formula	symmetry	case	functional	remark	result
Al₂Ga₆N₅P₃	No. 6	C-on-P substitution (C_P) (site 1 of 3), sublattice concentration 1/6	DFT (PBEsol)	doubtful	net magnetic moment of the simulation cell (spin only) 0.104 μ_B; max. atomic spin moment ms 0.040 μ_B
AuPd₇	No. 225	Ni-on-Pd substitution (Ni_Pd) (next to 2 Au and 10 Pd), sublattice concentration 1/28	HSE06 hybrid DFT	doubtful	net magnetic moment of the simulation cell (spin only) 12.28 μ_B
CsLiMgS₂	No. 12	neutral missing Mg atom (v_Mg), 30 atoms/cell	DFT (PBEsol)	-	net magnetic moment of the simulation cell (spin only) 2 μ_B; max. atomic spin moment ms 0.329 μ_B
ordered Mg₀.₂₅Cd₀.₇₅Te	No. 6	neutral missing Cd atom (v_Cd) (site 3 of 3), 32 atoms/cell	TASK	doubtful: the moment doesn't fit the electron count, so bands are partly filled on this k-mesh	net magnetic moment of the simulation cell (spin only) 1.243 μ_B; max. atomic spin moment ms 0.170 μ_B